Computed values

crystal & symmetry & method & remark & enthalpy of formation [eV atom⁻¹] \\
\hline
TiCu2Al5 & I4/mmm & r²SCAN & - & -0.32 \\
Cu$_{3}$Ni$_{2}$Y$_{3}$ & P-62m, #189 & PBEsol & - & -0.28 \\
C$_{3}$Hf$_{2}$Ta$_{2}$ & C2/m, #12 & SG4 & doubtful: it includes the strain energy of another functional's geometry & -0.86 \\
PdSc$_{5}$Zn$_{4}$ & P4/mmm, #123 & HSE06 & doubtful: it includes the strain energy of another functional's geometry & -0.53 \\
Rb2AgYF6 & Fm-3m & PET-MAD-S 1.6 (machine-learned potential) & - & -3.21 \\
CaLaAlSn & Amm2 & AM05 & doubtful: it includes the strain energy of another functional's geometry & -0.52 \\
CaIr2Al7 & I4/mmm & r²SCAN & - & -0.58 \\
Ba$_{3}$O$_{4}$Pb & Cmmm, #65 & r²SCAN & - & -2.34 \\
Pb$_{2}$SSnTe$_{2}$ & Imm2, #44 & PET-MAD-S 1.6 (machine-learned potential) & - & -0.46 \\
Bi$_{4}$CaO$_{8}$Sr & Cm, #8 & r²SCAN & doubtful: it includes the strain energy of another functional's geometry & -1.88 \\
Ge$_{3}$Si$_{5}$W$_{4}$ & Cm, #8 & PBEsol & - & -0.27 \\
C5H9Cl4Hg2NO2 & P1 & rVV10 & doubtful: the cell isn't fully relaxed & -0.51 \\
InSb$_{2}$Zn$_{2}$ & Fmm2, #42 & rMS-RPBEl & doubtful: it includes the strain energy of another functional's geometry & 0.06 \\
Al1 As1 Au2 Se4 & I-4, No. 82 & PBEsol & - & -0.11 \\
BaSn & R-3m, #166 & r²SCAN & - & -0.39 \\
Bi$_{3}$CuO$_{6}$ & P2/m, #10 & PBEsol & - & -1.05 \\